DFT results

Compound & Symmetry & Case & Theory & Remark & Substitutional energy [eV] \\
\hline
C2A & No. 46 & antimony substitutional on calcium (Sb$_{Ca}$), 1 out of 8 & PBEsol & - & 6.6 \\
La$_{2}$Pd$_{3}$AuSb$_{4}$ & No. 21 & arsenic substitutional on antimony (As$_{Sb}$) (site 2 of 3), 1 out of 12 & PET-OMat-S (machine-learned potential) & - & -0.1 \\
Ti3Zn3N & Fd-3m & P substituting for N, 1 in 4 & SevenNet-l3i5 (machine-learned potential) & - & 1.5 \\
kesterite copper zinc tin selenide & No. 82 & zirconium substitutional on copper (Zr$_{Cu}$) (site 2 of 2), 1 out of 10 & GAM & doubtful & 0.0 \\